Crystal & Case & Theory & Remark & ΔE$_{seg}$ (reference: same defect in bulk NiSi, negative = segregation favored) [eV] \\
\hline
diffusion of the Ni self-interstitial along the coincidence interface of Pnma NiSi(010) with Ta-terminated WC-type TaN(0001) & periodic interface cell with 5:19 surface cells, 7.4° between the lattices, TaN strain 3.5% × -3% & PBEsol & the same calculation in r2SCAN missed its lab check; an idealized interface; the defect's lowest form includes an antisite, and might come apart & -1.15 \\